First-principles data

Task: estimate the r2SCAN result for decohesion at a (100) layer of germanium atoms substituting for molybdenum in molybdenum (Im-3m, No. 229) (Ge coverage 2.52 atoms nm⁻² or 1 per 4 primitive 1×1 cells, no net cell charge, cleavage through a 1.58 Å interlayer gap) (remark: r2SCAN probably overstates the clean faces' magnetism).
Answer: largest site magnetic moment with the two halves pulled rigidly apart by 2.2 Å 0.58 μ_B and maximum local magnetic moment at large rigid separation 0.62 μ_B

Q: What does HSE06 give for interstitial W in cubic Sc2O3 (Ia-3) (remark: a lower state may be missing; spin-orbit coupling matters here, and is left out; less sure for a partly filled d or f shell; the host's gap may be too narrow; this method missed its lab check)?
A: The E(5+/4+) - E_VBM is 1.97 eV, the E_CBM - E(5+/4+) is 3.75 eV, the E(4+/3+) - E_VBM is 2.35 eV, the E_CBM - E(4+/3+) is 3.36 eV, the E(+/0) - E_VBM is 4.39 eV and the E_CBM - E(+/0) is 1.32 eV.

Task: estimate the ωB97M-V/SMD//B3LYP-D4 result for the aqueous oxidation of the Ge-Sn bond of GeH2(OH)-SnH3 (a cluster model of GeSn) by peracetic acid (3 further explicit waters, etchant at 1 mol/L, one-step oxidation) (remark: this method missed its lab check).
Answer: relative Gibbs energy of the TS referenced to separated reactants (Ge-O forms, Sn-O forms, Ge-Sn breaks, O-O breaks, H transfers, 25 °C) 114.2 kJ mol⁻¹

Task: estimate the G₀W₀@r2SCAN + r2SCAN relaxation energies result for interstitial C in InAlP2 (P-4m2) (remark: a lower state may be missing; a charge may not be stable; not converged with the cell's size; not checked against measurements).
Answer: E(2+/+) - E_VBM 0.31 eV